r2SCAN with semicore states gives an O atom (bonded to 2 In, 1 Ga and 1 Zn at 1.83 to 2.26 Å) in InGaZnO₄ quenched into the amorphous state at 3 K ps⁻¹ (defect-free, quenched sample 2) (remark: such values missed their lab check; a learned potential made the glass) a ¹⁷O quadrupolar coupling constant C_Q of 3.87 MHz.